Formula; System; Functional; Remark; Result
Si–H hydrolysis step for SiH₂(SiH₃)-H in water, facilitated by NH₃ (silicon cluster model); 3 further explicit waters, etchant at 1 mol/L, associative path; DLPNO-CCSD(T)/CBS//B3LYP-D4 plus ωB97M-V/SMD solvation; "this method missed its lab check; the change with temperature is unreliable"; per-bond log10 TST rate (rate in s⁻¹) for 1 M etchant at T = 80 °C -3.9
HF₂⁻ cleavage of the Si–H bond of SiH(NH₂)₂–H in water, a hydrogen-rich nitride or polysilazane cluster model; 3 further explicit waters, etchant at 1 mol/L, associative path; ωB97M-V/C-PCM//B3LYP-D4; "this method missed its lab check; the change with temperature is unreliable; probably overstates the barrier, as another protonated group would leave first"; per-bond log10 TST rate (rate in s⁻¹) for 1 M etchant at T = 80 °C -0.6
Si-H bond of SiH₃-H broken by aqueous OH⁻ in the presence of N(CH₃)₄⁺; 3 further explicit waters, etchant at 1 mol/L, its parts already together, associative path; PBE0-D3(BJ)/SMD//B3LYP-D4; "this method missed its lab check; the change with temperature is unreliable; rough, as its top isn't a saddle"; log10 of the Eyring rate constant per bond (s⁻¹) at 80 °C and 1 M preassociated etchant 4.8
the aqueous oxidation of the Ge-Ge bond of GeH2(GeH3)-GeH3 (a cluster model of germanium) by H2O2; no further explicit waters, etchant at 1 mol/L, one-step oxidation; r2SCAN-D4/SMD//B3LYP-D4; "this method missed its lab check; the change with temperature is unreliable; a closed shell was kept, though an open one is lower; B3LYP-D4 and ωB97M-V disagree, so the saddle may be misplaced; ωB97M-V's barriers for Ge and SiGe are far above those from measured etch rates"; per-bond log10 TST rate (rate in s⁻¹) for 1 M etchant at T = 80 °C -5.0